Simulation summary

crystal & symmetry & theory & remark & result \\
\hline
Pt₂CuSi & P4/mmm & MACE-MPA-0 (machine-learned potential) & - & G_VRH 25.88 GPa; Hill-averaged Young's modulus 73.96 GPa; elastic modulus C11 195.3 GPa; elastic modulus C12 147.1 GPa; elastic modulus C13 163.3 GPa; elastic modulus C33 250.9 GPa \\
Ag2MgHgF6 & R-3 & PBEsol & - & G_VRH 12.02 GPa; Hill-averaged Young's modulus 33.99 GPa; ν_VRH 0.414; polycrystalline longitudinal sound velocity 3.472 km s⁻¹; vt (polycrystal) 1.330 km s⁻¹ \\
CsBe₂Cl₅ & C2 & r²SCAN & - & G_VRH 9.42 GPa; Hill-averaged Young's modulus 23.01 GPa; ν_VRH 0.221; polycrystalline longitudinal sound velocity 3.150 km s⁻¹; vt (polycrystal) 1.885 km s⁻¹; Debye characteristic temperature from elastic data 210.5 K \\
Zr₂TiS₃H₃Br₃ & Cm & PET-OMat-S+D3(BJ) (machine-learned potential) & - & G_VRH 28.11 GPa; Hill-averaged Young's modulus 71.14 GPa; highest Γ-point phonon frequency of the simulation cell 1321 cm-1; energy of mixing ΔE_mix (reference states: ZrSHBr and TiSHBr, both in space group R3m) 12.65 meV per atom; ν_VRH 0.265 \\
magnesium boron nitride & P4/mmm & PBEsol & - & G_VRH 51.08 GPa; Hill-averaged Young's modulus 134.1 GPa; elastic modulus C11 275.5 GPa; elastic modulus C12 23.22 GPa; elastic modulus C13 51.93 GPa \\
Ge₃HfO₈ & C2/m & r²SCAN & - & G_VRH 131.1 GPa; Hill-averaged Young's modulus 333.4 GPa; ν_VRH 0.272; polycrystalline longitudinal sound velocity 7.631 km s⁻¹; vt (polycrystal) 4.269 km s⁻¹ \\
VSiO₂ & R-3m & SevenNet-l3i5 (machine-learned potential) & - & G_VRH 150.4 GPa; Hill-averaged Young's modulus 393.4 GPa; elastic modulus C11 409.1 GPa; elastic modulus C12 208.8 GPa; elastic modulus C13 109.3 GPa; elastic modulus C33 1870 GPa \\
ZrAlGe & P-62m & PET-OMat-S (machine-learned potential) & doubtful: the cell is unstable against strain in DFT & G_VRH 28.34 GPa; Hill-averaged Young's modulus 78.08 GPa; elastic modulus C11 134.9 GPa; elastic modulus C12 102.2 GPa; elastic modulus C13 75.63 GPa; elastic modulus C33 182.3 GPa \\
YWN₃ & Pm & PET-OMat-S (machine-learned potential) & - & G_VRH 45.45 GPa; Hill-averaged Young's modulus 120.5 GPa; ν_VRH 0.325; polycrystalline longitudinal sound velocity 5.106 km s⁻¹; vt (polycrystal) 2.598 km s⁻¹; Debye characteristic temperature from elastic data 347.4 K \\
Fr2NaGaCl6 & Fm-3m & PET-MAD-S 1.6 (machine-learned potential) & - & G_VRH 14.72 GPa; Hill-averaged Young's modulus 37.06 GPa; elastic modulus C11 44.09 GPa; elastic modulus C12 16.35 GPa; elastic modulus C44 15.32 GPa; highest Γ-point phonon frequency of the simulation cell 277.6 cm-1 \\
Pb₄CdSnSe₆ & P-3m1 & PBEsol & - & G_VRH 25.64 GPa; Hill-averaged Young's modulus 66.85 GPa; elastic modulus C11 87.62 GPa; elastic modulus C12 38.66 GPa; elastic modulus C13 44.48 GPa; elastic modulus C33 79.84 GPa \\
SrCaWMoO₈ & I-4 & PBEsol & - & G_VRH 33.61 GPa; Hill-averaged Young's modulus 87.86 GPa; elastic modulus C11 131.0 GPa; elastic modulus C12 62.39 GPa; elastic modulus C13 46.88 GPa \\
Ga₂Al₂As₃Sb & Amm2 & PBEsol & - & G_VRH 36.40 GPa; Hill-averaged Young's modulus 91.84 GPa; ν_VRH 0.262; empirically estimated Vickers hardness 5.496 GPa; polycrystalline longitudinal sound velocity 4.938 km s⁻¹; vt (polycrystal) 2.806 km s⁻¹ \\
KGaH₂ & Cmcm & SG4 & - & G_VRH 12.05 GPa; Hill-averaged Young's modulus 30.06 GPa; ν_VRH 0.247; polycrystalline longitudinal sound velocity 3.723 km s⁻¹; vt (polycrystal) 2.157 km s⁻¹; Debye characteristic temperature from elastic data 273.1 K \\
AuB₄ & R-3m & MACE-MPA-0 (machine-learned potential) & doubtful: the cell is unstable against strain in DFT & G_VRH 57.44 GPa; Hill-averaged Young's modulus 158.0 GPa; elastic modulus C11 335.2 GPa; elastic modulus C12 138.1 GPa; elastic modulus C13 146.9 GPa; elastic modulus C33 369.6 GPa \\
Pb₃TeO₄I₂ & Amm2 & SevenNet-0 (machine-learned potential) & - & G_VRH 14.36 GPa; Hill-averaged Young's modulus 37.49 GPa; ν_VRH 0.305; polycrystalline longitudinal sound velocity 2.612 km s⁻¹; vt (polycrystal) 1.382 km s⁻¹; Debye characteristic temperature from elastic data 160.4 K \\
MgCd₄Te₂S₃ & Cm & PET-OMat-S (machine-learned potential) & - & G_VRH 15.86 GPa; Hill-averaged Young's modulus 42.46 GPa; highest Γ-point phonon frequency of the simulation cell 326.0 cm-1; energy of mixing ΔE_mix (reference states: MgCd₄Te₅ and MgCd₄S₅, both in space group Imm2) 32.61 meV per atom; ν_VRH 0.339; polycrystalline longitudinal sound velocity 3.731 km s⁻¹ \\
Hg₈S₃SeTe₄ & P3m1 & PET-OMat-S (machine-learned potential) & - & G_VRH 11.85 GPa; Hill-averaged Young's modulus 32.27 GPa; elastic modulus C11 55.51 GPa; elastic modulus C12 32.23 GPa; elastic modulus C13 27.06 GPa; elastic modulus C33 66.15 GPa \\
Cs2PbClBr5 & I4mm & PET-OMAD-S+D3(BJ) (machine-learned potential) & - & G_VRH 9.09 GPa; Hill-averaged Young's modulus 23.20 GPa; elastic modulus C11 32.26 GPa; elastic modulus C12 7.47 GPa; elastic modulus C13 12.75 GPa; elastic modulus C33 24.74 GPa \\
CaCuNiGa₂ & I-4m2 & SevenNet-l3i5 (machine-learned potential) & - & G_VRH 17.69 GPa; Hill-averaged Young's modulus 49.07 GPa; elastic modulus C11 95.55 GPa; elastic modulus C12 49.69 GPa; elastic modulus C13 66.35 GPa; elastic modulus C33 99.51 GPa \\
Cd2Pb2PSb3 & C2 & PET-OMat-S (machine-learned potential) & - & G_VRH 13.51 GPa; Hill-averaged Young's modulus 35.97 GPa; highest Γ-point phonon frequency of the simulation cell 261.5 cm-1; ν_VRH 0.331; polycrystalline longitudinal sound velocity 2.956 km s⁻¹; vt (polycrystal) 1.486 km s⁻¹ \\
Be2Ge2BiSb3 & C2 & MACE-MPA-0 (machine-learned potential) & - & G_VRH 22.12 GPa; Hill-averaged Young's modulus 59.06 GPa; ν_VRH 0.335; polycrystalline longitudinal sound velocity 3.936 km s⁻¹; vt (polycrystal) 1.960 km s⁻¹; Debye characteristic temperature from elastic data 219.4 K \\
In3BPSb3 & R3m & PET-OMat-S (machine-learned potential) & - & G_VRH 21.39 GPa; Hill-averaged Young's modulus 55.92 GPa; elastic modulus C11 72.37 GPa; elastic modulus C12 31.92 GPa; elastic modulus C13 32.60 GPa; elastic modulus C33 101.9 GPa \\
Sr₂YFeO₆ & Fm-3m & MACE-MPA-0 (machine-learned potential) & not the ground state & G_VRH 55.46 GPa; Hill-averaged Young's modulus 143.5 GPa; elastic modulus C11 205.3 GPa; elastic modulus C12 71.18 GPa; elastic modulus C44 48.83 GPa; ν_VRH 0.294 \\